Formula	Symmetry	Case	Method	Remark	Result
InGaS3	#169	(11-20) surface	r2SCAN	-	surface energy 0.44 J/m2
Ti3SnO	#63	-	r2SCAN	-	bulk modulus 146 GPa
Ba2Mg2Pd3Ag12	#166	(01-12) surface	r2SCAN	-	work function 3.57 eV
Ag8MnGa7O8SeS7	P1	-	r2SCAN	-	volume 18.6 Å³/atom
Ni9Zn11	#83	-	r2SCAN	-	formation energy -0.23 eV/atom
Bi3Ti3O11	#201	-	r2SCAN	-	density 7.86 g/cm³; energy above competing phases 49 meV/atom; cohesive energy 5.38 eV/atom; states at Fermi level 0.30 per eV per atom
ZnCo2N2	P-3m1	(01-14) surface, no spin	r2SCAN	perhaps lowered by a distortion	surface energy 0.90 J/m2
BaCu4O4	#125	(100) surface	r2SCAN	-	adsorption energy of F by r2SCAN 0.09 eV